Simulation summary

Q: What does ωB97M-V/SMD//B3LYP-D4 with no outer waters give for [Zn(C10H12N2O8)]²⁻(aq) (distorted octahedral, singlet, ligand bound by 2 amine N and 4 carboxyl O; ligand, in any protonation state: ethylenediaminetetraacetate)?
A: The intrinsic atomic orbital (IAO) charge of the Zn atom is 1.53 e and the intrinsic atomic orbital charge on the ethylenediaminetetraacetate ligand is -3.53 e.

Task: estimate the ωB97M-V/SMD//B3LYP-D4 with no outer waters result for [Zn(C2H4NO2)(H2O)4]⁺ in aqueous solution (octahedral, singlet, ligand bound by 1 amine N and 1 carboxyl O; ligand, in any protonation state: glycinate).
Answer: intrinsic atomic orbital (IAO) charge of the Zn atom 1.55 e, intrinsic atomic orbital charge on the glycinate ligand -0.80 e, mean q_IAO per H₂O ligand 0.06 e and net atomic charge of the most positive H from IAO population analysis 0.433 e